Relaxed structures from a DFT study of the gas-phase abstraction MoBr4 + SiCl3 → MoBr3 + SiBrCl3

They can include metastable forms and fragments. Learned potentials proposed many of the starting structures.

The products' complex (4 Br, 3 Cl, 1 Mo and 1 Si atoms, quartet), relaxed in ωB97X-D3(BJ):
9
pbc="F F F"
Mo 0.433 0.803 -1.294
Br -1.898 0.083 0.02
Br 0.972 2.241 0.575
Br 2.448 0.478 -2.579
Br -0.903 2.07 -2.851
Cl -0.272 -0.273 3.068
Si -0.577 -1.137 1.299
Cl -1.374 -2.964 1.515
Cl 1.172 -1.301 0.247

The reactants' complex (4 Br, 3 Cl, 1 Mo and 1 Si atoms, quartet), relaxed in ωB97X-D3(BJ):
9
pbc="F F F"
Mo 0.452 -0.946 -0.871
Br -0.085 -2.213 1.064
Br -1.41 -0.004 -2.005
Br 2.315 0.508 -0.634
Br 1.245 -2.608 -2.413
Cl -2.364 0.553 1.414
Si -0.455 0.952 0.879
Cl -0.39 2.783 0.021
Cl 0.692 0.974 2.544
